With r²SCAN, we obtain for the (0 0 1) face of NaInSn2 (P212121) a VBM depth below vacuum of 3.9 eV.

Calculations on DyFeSi (P4/nmm) with r²SCAN yield a ΔEf of -0.6 eV/atom.

Calculations on the (1 3 0) face of Zr3TlO (Cmcm) with r²SCAN yield a work function of 3.8 eV.

With r²SCAN+rVV10, we obtain for CuCSO3F3 (R-3) a ρ of 3.25 g/cm³, an energy above the lowest-energy combination of other phases of 228 meV/atom and a cohesion energy of 4.22 eV/atom.

Calculations on the (1 1 0) face of cubic Ag3PO4 with r²SCAN yield a γ_surf of 0.5 J/m2.

With r²SCANh, we obtain for Ca16Sn15AsO48 (P-1) a ρ of 5.55 g/cm³ and an energy above the lowest-energy combination of other phases of 30 meV/atom.

Calculations on GeSi2O6 (C2/c) with GGA-PBEsol yield a theoretical Eg of 4.6 eV.

Calculations on AuSn3 (I-42m) with r²SCAN+rVV10 yield a ρ of 9.41 g/cm³, an energy above the lowest-energy combination of other phases of 95 meV/atom, a cohesion energy of 3.54 eV/atom and a DOS at the Fermi level of 0.40 per eV per atom.

With r²SCAN, we obtain for a neutral oxygen-site vacancy in Li7Nb12O24 (P-1) (O-rich limit) a formation enthalpy of 5.2 eV.

With r²SCAN, we obtain for MoGe63 (P-43m) a ρ of 5.29 g/cm³, an energy above the lowest-energy combination of other phases of 46 meV/atom, a cohesion energy of 3.87 eV/atom and a DOS at the Fermi level of 0.00 per eV per atom.

With r²SCANh, we obtain for Ag8SnGe3Se4S8 (Cm) a theoretical Eg of 1.4 eV.

With r²SCAN, we obtain for NaB6 (Pm-3m) a ρ of 2.04 g/cm³, an energy above the lowest-energy combination of other phases of 37 meV/atom, a cohesion energy of 5.52 eV/atom and a DOS at the Fermi level of 0.15 per eV per atom. In the lab, NaB6 (phase not stated) shows a density of 2.12 g/cm³ (300 K, pycnometric).

With G0W0@r²SCAN (with r²SCAN's spin-orbit coupling added), we obtain for PbTiO4 (I41md) a theoretical minimum direct band gap (G0W0+SOC) of 2.42 eV and a theoretical energy of the minimum direct gap above Eg in G₀W₀ with SO coupling of 0.00 eV.

Calculations on the (3 3 1) face of half-Heusler LiMgSb with r²SCAN yield a γ_surf of 0.6 J/m2.

Calculations on Ti4GaC2 (R-3m) with r²SCAN yield a K0 of 141 GPa.

Calculations on MgB12C2 (Imma) with HSE06 yield a theoretical Eg of 2.9 eV.

With GGA-PBEsol, we obtain for Pb6IrO12 (R-3) a V/N of 14 Å³ per atom.

With r²SCAN+rVV10, we obtain for La4O (Pm-3m) a shear modulus of 25 GPa and a Young's modulus of 64 GPa.

Calculations on (XeF2)(IF5) (I4/m) with r²SCAN+rVV10 yield a theoretical Eg of 3.6 eV.

Calculations on interstitial B in Zr3Al3C (Fd-3m) with r²SCAN yield a binding energy of a single interstitial B atom of 0.93 eV, a relaxation volume of one B interstitial of 4.4 Å3 and a net cell magnetic moment change ΔM for one added B atom of 0.00 Bohr magnetons.

Calculations on Sm3BiO6 (Ia-3) with r²SCAN yield a V/N of 17 Å³ per atom.

With HSE06, we obtain for RbLaCdS3 (Cmcm) a theoretical Eg of 3.5 eV.

Calculations on BaCuInS3 (Cmcm) with r²SCAN yield an electronic part of the relative permittivity at the r²SCAN level of 7.38.

Calculations on Ag2SiP2 (I-42d) with r²SCAN yield a theoretical Eg^dir of 0.74 eV.